Pb4B6O13 in I-43m
functional: a calculation of effective masses (r²SCAN on HSE06's structure, without spin-orbit coupling)
conduction-band density of states effective mass: 0.86 m_0
density of states effective mass of holes m_dh: 22.89 m_0
average hole effective mass: 8.29 m_0
closest approach in energy of the next band to the lowest conduction band in the vicinity of the CBM: 0.00 eV
lightest principal electron mass: 0.55 m_0
largest principal value of the conduction-band effective mass tensor: 0.55 m_0

Dy₃CdO₂(BH₄)₂Br₄F in Pm
functional: r²SCAN+rVV10
conduction-band density of states effective mass: 0.72 m_0
density of states effective mass of holes m_dh: 4.31 m_0
closest approach in energy of the next band to the lowest conduction band in the vicinity of the CBM: 0.23 eV
lightest principal electron mass: 0.45 m_0
largest principal value of the conduction-band effective mass tensor: 8.74 m_0
energy separation between the CBM and the opposite-spin conduction band edge: 0.00 eV

ordered Mg₀.₉₃₇₅Zn₀.₀₆₂₅S in I4̄3m
functional: DFT-r2SCAN
conduction-band density of states effective mass: 0.28 m_0
density of states effective mass of holes m_dh: 6.52 m_0
closest approach in energy of the next band to the lowest conduction band in the vicinity of the CBM: 0.20 eV
lightest principal electron mass: 0.28 m_0
largest principal value of the conduction-band effective mass tensor: 0.28 m_0
energy separation between the CBM and the opposite-spin conduction band edge: 0.00 eV

ordered Mg₀.₅Zn₀.₅O in Pna2₁
functional: DFT-r2SCAN
conduction-band density of states effective mass: 0.31 m_0
density of states effective mass of holes m_dh: 5.15 m_0
closest approach in energy of the next band to the lowest conduction band in the vicinity of the CBM: 3.88 eV
lightest principal electron mass: 0.32 m_0
largest principal value of the conduction-band effective mass tensor: 0.32 m_0
energy separation between the CBM and the opposite-spin conduction band edge: 0.00 eV

Sr4BiO7 in P21
functional: r²SCAN+rVV10
conduction-band density of states effective mass: 6.25 m_0
density of states effective mass of holes m_dh: 4.53 m_0
closest approach in energy of the next band to the lowest conduction band in the vicinity of the CBM: 0.00 eV
lightest principal electron mass: 5.77 m_0
largest principal value of the conduction-band effective mass tensor: 26.05 m_0
energy separation between the CBM and the opposite-spin conduction band edge: 1.65 eV

Sn₃(SO₄)₂(SeO₄)₄ in P2₁/c
functional: r²SCAN+rVV10
conduction-band density of states effective mass: 0.55 m_0
density of states effective mass of holes m_dh: 12.25 m_0
closest approach in energy of the next band to the lowest conduction band in the vicinity of the CBM: 0.44 eV
lightest principal electron mass: 0.46 m_0
largest principal value of the conduction-band effective mass tensor: 0.74 m_0
energy separation between the CBM and the opposite-spin conduction band edge: 0.00 eV

ZnAl₂S₄ in I4̄
functional: DFT-r2SCAN
conduction-band density of states effective mass: 0.55 m_0
density of states effective mass of holes m_dh: 3.95 m_0
closest approach in energy of the next band to the lowest conduction band in the vicinity of the CBM: 0.11 eV
lightest principal electron mass: 0.38 m_0
largest principal value of the conduction-band effective mass tensor: 0.86 m_0
energy separation between the CBM and the opposite-spin conduction band edge: 0.00 eV

InAsO4 in C2/m
functional: r²SCAN+rVV10
conduction-band density of states effective mass: 0.27 m_0
density of states effective mass of holes m_dh: 4.18 m_0
closest approach in energy of the next band to the lowest conduction band in the vicinity of the CBM: 2.80 eV
lightest principal electron mass: 0.27 m_0
largest principal value of the conduction-band effective mass tensor: 0.29 m_0
energy separation between the CBM and the opposite-spin conduction band edge: 0.00 eV

Na3B3C20 in Pm-3n
functional: DFT-r2SCAN
conduction-band density of states effective mass: 4.84 m_0
density of states effective mass of holes m_dh: 3.81 m_0
closest approach in energy of the next band to the lowest conduction band in the vicinity of the CBM: 0.00 eV
lightest principal electron mass: 1.93 m_0
largest principal value of the conduction-band effective mass tensor: 1.93 m_0
energy separation between the CBM and the opposite-spin conduction band edge: 0.00 eV

Cs₈Zn₁₁GeS₁₆ in P1
functional: r²SCAN, without spin-orbit coupling, at 300 K
conduction-band density of states effective mass: 0.84 m_0
density of states effective mass of holes m_dh: 6.81 m_0

Ba6WH6O6 in R-3
functional: r²SCAN+rVV10
conduction-band density of states effective mass: 1.49 m_0
density of states effective mass of holes m_dh: 0.85 m_0
closest approach in energy of the next band to the lowest conduction band in the vicinity of the CBM: 0.64 eV
lightest principal electron mass: 0.73 m_0
largest principal value of the conduction-band effective mass tensor: 0.76 m_0
energy separation between the CBM and the opposite-spin conduction band edge: 0.00 eV

CdF2 in P42/mnm
functional: r²SCAN+rVV10
conduction-band density of states effective mass: 0.45 m_0
density of states effective mass of holes m_dh: 3.49 m_0
lightest principal electron mass: 0.42 m_0
largest principal value of the conduction-band effective mass tensor: 0.46 m_0
energy separation between the CBM and the opposite-spin conduction band edge: 0.00 eV
smallest energy separation to the next band among states near the valence band maximum: 0.00 eV
measured: CdF2 (Fm-3m): electron mass = 0.4 m_e